| Formula | Space group | Functional | Remark | Result |
|---|---|---|---|---|
| NaMgBiI6 | P312 | MACE-MPA-0 (machine-learned potential) | - | lowest Γ-point phonon frequency excluding acoustic modes (imaginary reported as negative) 29.34 cm⁻¹ |
| CoZn | Pmmn, No. 59 | HISS | doubtful: it relaxed to a cell whose proportions differ from the given one's by over 8% | lowest Γ-point phonon frequency excluding acoustic modes (imaginary reported as negative) -149.6 cm⁻¹ |
| AlB3N3P | Amm2, No. 38 | SevenNet-0 (machine-learned potential) | - | lowest Γ-point phonon frequency excluding acoustic modes (imaginary reported as negative) 34.10 cm⁻¹ |
| CoPtPd2 | Pmmm, No. 47 | EAM (force field) | - | lowest Γ-point phonon frequency excluding acoustic modes (imaginary reported as negative) 93.43 cm⁻¹ |
| In3GaAs2Sb2 | Pmm2, No. 25 | GGA-PBEsol | - | lowest Γ-point phonon frequency excluding acoustic modes (imaginary reported as negative) 30.13 cm⁻¹ |
| La4SnPTe2 | P2/m, No. 10 | SevenNet-0 (machine-learned potential) | - | lowest Γ-point phonon frequency excluding acoustic modes (imaginary reported as negative) 46.26 cm⁻¹ |
| SrIrNiBiSb | P4/nmm, No. 129 | PET-OMat-S (machine-learned potential) | - | lowest Γ-point phonon frequency excluding acoustic modes (imaginary reported as negative) 43.57 cm⁻¹ |
| Mn4CoIr3 | I4/mmm, No. 139 | MACE-MPA-0 (machine-learned potential) | - | lowest Γ-point phonon frequency excluding acoustic modes (imaginary reported as negative) 109.2 cm⁻¹ |
| CsKCa2Sb2 | P4mm, No. 99 | GGA-PBEsol | - | lowest Γ-point phonon frequency excluding acoustic modes (imaginary reported as negative) 46.25 cm⁻¹; mean electronic dielectric constant ε∞ 6.385; strong-absorption onset (α = 10 μm⁻¹) 1.991 eV; R(589 nm) 34.35 %; real refractive index (589 nm) 3.714; optical extinction coefficient at a wavelength of 589 nm 0.638 |
| SrCaTeO5 | Cm, No. 8 | r²SCAN | - | lowest Γ-point phonon frequency excluding acoustic modes (imaginary reported as negative) 112.8 cm⁻¹ |
| Cd4Hg3S6Se | R3m | Stillinger-Weber (force field) | - | lowest Γ-point phonon frequency excluding acoustic modes (imaginary reported as negative) 28.35 cm⁻¹ |
| Fe3PtCo4 | P4/mmm | PET-OMat-S (machine-learned potential) | - | lowest Γ-point phonon frequency excluding acoustic modes (imaginary reported as negative) 73.79 cm⁻¹ |